DFT results

Crystal, Space group, System, Method, Remark, Result
SrLa5In6, Immm, "(0 0 1)-oriented surface, 8.3-Å-thick slab", GGA-PBEsol, -, WF 3.3 eV
Ag4SiO4 (silver orthosilicate), P42/n, "(0 0 1)-oriented surface, 7.0-Å-thick slab", r2SCAN meta-GGA, -, surface energy per unit area 0.7 J m-2
TaWReS6, Cm, -, r2SCAN+D3(BJ), -, lattice parameter a 12.52 Å; b 3.192 Å; cell parameter along the c axis 9.606 Å; D_calc 7.548 g/cm^3; average nearest-neighbour interatomic distance 2.398 Å; β (conventional cell) 121.6 °
PuCl3 (plutonium trichloride), P63/m, -, HSE06 hybrid DFT, doubtful, calculated E_gap 0.0 eV